DFT results

When Ni(CH3N(CH3)CH2CHN(CH3)CH3) adsorbed on Ni/Si-terminated NiSi(010) (axes b < a < c) is calculated with rev-vdW-DF2, the adsorbate net charge from Bader charge analysis is -0.51 e, the ΔΦ upon adsorption (1 adsorbate per 1.16 nm²) is -1.31 eV and the highest harmonic vibrational frequency of the adsorbate is 3048 1/cm.
When the CH₃CCCCH₂ adsorbate on Mo(110) is calculated with rev-vdW-DF2, the adsorbate net charge from Bader charge analysis is -1.68 e, the ΔΦ upon adsorption (1 adsorbate per 1.12 nm²) is -0.39 eV and the highest harmonic vibrational frequency of the adsorbate is 3037 1/cm.
When incoming H atom adsorbed on Ir(111) with 5.8 I per nm² already on the surface (1.03 nm² cell) is calculated with rev-vdW-DF2, the adsorbate net charge from Bader charge analysis is -0.09 e, the change in surface work function after adsorption is 0.01 eV and the highest harmonic vibrational frequency of the adsorbate is 2095 1/cm.
We ran r²SCAN+rVV10 on CH4 adsorbed on fluorinated bixbyite Y2O3(111), with 3.1 bridging F per nm² (coverage 0.52 per nm², intact) and found that its Q_Bader(adsorbate), net is -0.01 e and its shift in the local vacuum level above the surface upon adsorption is -0.08 eV.
When Mo* on Si-terminated Mo₅Si₃(110) (* = surface-bound atom) is calculated with rev-vdW-DF2, the adsorbate net charge from Bader charge analysis is 0.02 e, the ΔΦ upon adsorption (1 adsorbate per 1.01 nm²) is -0.39 eV and the highest harmonic vibrational frequency of the adsorbate is 206 1/cm.
When CO adsorbed on α-cristobalite SiO2(101) with 4.9 single silanols per nm² (coverage 0.61 per nm², intact) is calculated with r²SCAN+rVV10, the Q_Bader(adsorbate), net is 0.01 e and the shift in the local vacuum level above the surface upon adsorption is -0.14 eV.
When an Al(CH₃)₂ surface species on the mixed Al–Ni termination of NiAl(110) with cyclopentadienyl (Cp) preadsorbed at an areal density of 3.7 nm⁻² (1.64 nm² cell) is calculated with rev-vdW-DF2 (remark: an adsorbed state may be short-lived), the adsorbate net charge from Bader charge analysis is 0.53 e, the change in surface work function after adsorption is 0.18 eV and the highest harmonic vibrational frequency of the adsorbate is 3041 1/cm.
We ran r²SCAN+rVV10 on AlCl3 adsorbed on Ge(100)-(2×1), with one SH and one H on each dimer, and every SH on the same side of the row (coverage 0.78 per nm², intact) and found that its Q_Bader(adsorbate), net is -0.02 e and its shift in the local vacuum level above the surface upon adsorption is 0.83 eV.
We ran r²SCAN+rVV10 on HfF4 adsorbed on TiN(111), with a full layer of NH in the places of the next N (coverage 1.08 per nm², intact) (remark: an idealized termination) and found that its Q_Bader(adsorbate), net is -0.25 e and its Φ(with adsorbate) − Φ(without adsorbate) is 2.95 eV.
We ran r²SCAN+rVV10 on Si(OEt)4 adsorbed on amorphous Al2O3 with 7.2 OH per nm² (coverage 0.45 per nm², intact) (remark: one small patch, and a learned potential made the glass; the surface is metastable, as it has a lower form) and found that its Q_Bader(adsorbate), net is 0.01 e and its shift in the local vacuum level above the surface upon adsorption is -0.61 eV.
When Ru(C2H5)Cp adsorbed on Ru(0001) is calculated with rev-vdW-DF2, the adsorbate net charge from Bader charge analysis is -0.03 e, the ΔΦ upon adsorption (1 adsorbate per 1.02 nm²) is -1.23 eV and the highest harmonic vibrational frequency of the adsorbate is 3161 1/cm.
When B2 surface species on an Al₃Ta(110) slab with aluminum termination is calculated with rev-vdW-DF2, the adsorbate net charge from Bader charge analysis is -3.31 e, the ΔΦ upon adsorption (1 adsorbate per 1.4 nm²) is 0.04 eV and the highest harmonic vibrational frequency of the adsorbate is 899 1/cm.
We ran r²SCAN+rVV10 on MgCp2 adsorbed on Si(100)-(2×1), with one Cl on each dimer atom (coverage 0.85 per nm², intact) and found that its Q_Bader(adsorbate), net is 0.02 e and its shift in the local vacuum level above the surface upon adsorption is -0.11 eV.
We ran rev-vdW-DF2 on Al(CH3CH(CH2)CH3)3 adsorbed on Al-terminated θ-CuAl2(001) precovered with 1.6 dmap per nm² (1.83 nm² cell, dmap: 1-dimethylamino-2-propoxide) (remark: an adsorbed state may be short-lived; only a state on top of the layer, and a chemisorbed one may have been missed; it may split as it lands) and found that its adsorbate net charge from Bader charge analysis is -0.08 e, its change in surface work function after adsorption is 0.17 eV and its highest harmonic vibrational frequency of the adsorbate is 3002 1/cm.
When C₂H₂ on CH₃C/Rh(111) at a precoverage of 4.0 CH₃C/nm² (1.01 nm² cell) is calculated with rev-vdW-DF2, the adsorbate net charge from Bader charge analysis is -0.35 e, the change in surface work function after adsorption is -0.17 eV and the highest harmonic vibrational frequency of the adsorbate is 3008 1/cm.
We ran rev-vdW-DF2 on CH₃CH/MoSi₂(110) (tetragonal phase, Mo/Si-terminated) and found that its adsorbate net charge from Bader charge analysis is -1.32 e, its ΔΦ upon adsorption (1 adsorbate per 1.25 nm²) is -0.23 eV and its highest harmonic vibrational frequency of the adsorbate is 2977 1/cm.
We ran r²SCAN+rVV10 on SiCl₄/Cu(111), clean surface (coverage 1.14 per nm², intact) (remark: at best metastable, as a reacted form is lower in r2SCAN+rVV10) and found that its Q_Bader(adsorbate), net is -0.04 e and its Φ(with adsorbate) − Φ(without adsorbate) is -0.50 eV.
We ran r²SCAN+rVV10 on EtSH adsorbed on hydroxylated bixbyite In2O3(111), with 3.4 bridging OH per nm² (coverage 0.56 per nm², intact) (remark: at best metastable, as a reacted form is lower in r2SCAN+rVV10) and found that its Q_Bader(adsorbate), net is 0.09 e and its shift in the local vacuum level above the surface upon adsorption is -0.30 eV.
We ran r²SCAN+rVV10 on H2O2 adsorbed on bare W(110) (coverage 0.88 per nm², intact) (remark: at best metastable, as a reacted form is lower in r2SCAN+rVV10) and found that its Q_Bader(adsorbate), net is -0.13 e and its Φ(with adsorbate) − Φ(without adsorbate) is -0.06 eV.
When the NH/TiSi₂(021) adsorption system (C49 phase, Si outermost layer, axes ordered a < c < b) is calculated with rev-vdW-DF2, the adsorbate net charge from Bader charge analysis is -1.29 e, the ΔΦ upon adsorption (1 adsorbate per 1.36 nm²) is -0.18 eV and the highest harmonic vibrational frequency of the adsorbate is 3432 1/cm.
When MoF6 adsorbed on a free monolayer of MoS2 (coverage 0.72 per nm², intact) is calculated with r²SCAN+rVV10 (remark: the gap nearly closes, so it's sensitive to the cell and method), the Q_Bader(adsorbate), net is -0.11 e and the shift in the local vacuum level above the surface upon adsorption is 0.18 eV.
We ran rev-vdW-DF2 on cyclo[CH2CH2CHCHCH] adsorbed on Mo/N-terminated β-Mo2N(001) and found that its adsorbate net charge from Bader charge analysis is -0.83 e, its ΔΦ upon adsorption (1 adsorbate per 1.08 nm²) is -0.54 eV and its highest harmonic vibrational frequency of the adsorbate is 3041 1/cm.
We ran rev-vdW-DF2 on CCHCC adsorbed on the Al/Co-terminated CoAl(110) surface and found that its adsorbate net charge from Bader charge analysis is -1.69 e, its ΔΦ upon adsorption (1 adsorbate per 0.91 nm²) is -0.26 eV and its highest harmonic vibrational frequency of the adsorbate is 3068 1/cm.
When Al(C₂H₅)Br surface species on an Al₃Ti(110) slab with aluminum termination is calculated with rev-vdW-DF2, the adsorbate net charge from Bader charge analysis is -0.54 e, the ΔΦ upon adsorption (1 adsorbate per 1.4 nm²) is 0.09 eV and the highest harmonic vibrational frequency of the adsorbate is 2981 1/cm.
When GaMe3 adsorbed on bare monoclinic HfO2(-111) (coverage 0.76 per nm², intact) is calculated with r²SCAN+rVV10, the Q_Bader(adsorbate), net is -0.01 e and the shift in the local vacuum level above the surface upon adsorption is 0.07 eV.
When NbCl₅ on a β-Si₃N₄(0001) substrate with NH₂ and NH areal densities of 6.0 and 6.0 nm⁻², respectively (coverage 0.67 per nm², intact) is calculated with r²SCAN+rVV10, the Q_Bader(adsorbate), net is -0.18 e and the shift in the local vacuum level above the surface upon adsorption is 1.11 eV.